Simulation summary

1. trigonal GaAl2P3 (P3m1), Al_Ga^0 defect (site 1 of 2), supercell size: 48 atoms: HSE06 hybrid DFT theoretical widest gap near the Fermi level 2.389 eV, theoretical gap between filled and empty levels 2.389 eV
2. monoclinic Sr2Sn3O8 (C2/m), S_O defect (site 2 of 3), sublattice concentration 1/16: ωB97X theoretical widest gap near the Fermi level 8.305 eV, theoretical gap between filled and empty levels 8.305 eV
3. Mg2Al2S2Se3, V_Se^0 defect (3-fold site) in a sheet, supercell size: 36 atoms: HSE06 hybrid DFT theoretical widest gap near the Fermi level 1.025 eV, theoretical gap between filled and empty levels 1.025 eV
4. triclinic LiZnBO3 (P-1), Ge_B defect (site 2 of 2), sublattice concentration 1/8: AM05 theoretical widest gap near the Fermi level 1.579 eV, theoretical gap between filled and empty levels 0.646 eV